Simulation summary

Calculations on the etch step (*Ge)SiH(OH)2 → *GeH + Si(OH)2(g) (Si(OH)2 leaving) on H-Ge(111) surface with each top Ge atom singly terminated (lateral cell size: 1.25 nm²) with r2SCAN+rVV10 (remark: the group first parts from its back bond) yield a zero-point correction to the activation barrier of -0.12 eV.
Calculations on the reaction O-H* + Fe(iPr-amd)2 → O-Fe(iPr-amd)* + HiPr-amd (first ligand exchange; iPr-amd = N,N'-diisopropylacetamidinato) on α-cristobalite SiO2(101) with 4.9 single silanols per nm² (1.63 nm² cell) with r2SCAN+rVV10 yield a zero-point correction to Ea from the adsorbed state of -0.02 eV, a zero-point vibrational energy (ZPVE) correction to the TS energy, relative to the separated reactants of -0.03 eV, a ZPE shift of the initial-state adsorption energy (before reaction) of -0.02 eV and a ZPE correction to the reaction energy, separated reactants → separated products of 0.03 eV.